First-principles data

With r2SCAN, we obtain for cubic ZrBa6S8 [Fm-3m, no. 225] a lattice constant a of 12.58 Å.